| Compound | Symmetry | Functional | V/N [Å3/atom] |
|---|---|---|---|
| monoclinic BiP | C2/m | r²SCAN+rVV10 | 27.1 |
| tetragonal Al₃BaSi | I4mm | r²SCAN | 22.5 |
| monoclinic CrF₅Mo | P2₁/c | r²SCAN+U | 14.7 |
| orthorhombic FeV₂W | Pmma | r²SCAN | 13.5 |